First-principles data

1. Ra2TlTaO6 (Fm-3m): hybrid DFT (HSE06) bulk elastic modulus 143 GPa
2. YZn₂Zr (Fm3̄m): DFT-PBEsol bulk elastic modulus 87 GPa
3. ordered InP₀.₂₅As₀.₇₅ (Pm): PET-OMAD-S (machine-learned potential) bulk elastic modulus 56 GPa
4. ordered KLiSe₀.₅Te₀.₅ (P4mm): DFT-PBEsol bulk elastic modulus 24 GPa
5. BaPbSe₂ (P6₃/mmc): DFT-PBEsol bulk elastic modulus 45 GPa
6. Al₂As₃Ga (C222): GFN1-xTB (tight binding) bulk elastic modulus 63 GPa
7. AgPt₅Ta₂ (P4/mmm): SevenNet-0 (machine-learned potential) bulk elastic modulus 251 GPa
8. Al₅CuY (P4/mmm): MACE-MPA-0 (machine-learned potential) bulk elastic modulus 80 GPa
9. BIn₃NSb₃ (R3m): DFT-PBEsol bulk elastic modulus 55 GPa
10. Al₃PtRu₂ (Cmmm): PET-OMAD-S (machine-learned potential) bulk elastic modulus 201 GPa
11. NiCu2Ag (P2/m): DFT-PBEsol bulk elastic modulus 165 GPa
12. L21 GaNi₂V: PET-OMAD-S (machine-learned potential) bulk elastic modulus 192 GPa